First-principles data

GGA-PBEsol predicts that rhombohedral Li2BiSbS6 (R-3, rhombohedral) has an average volume per atom of 21.3 Å^3/atom. PBE+D3(BJ) gives monoclinic BiSb3S6 (Cm, monoclinic) an average volume per atom of 24.2 Å^3/atom.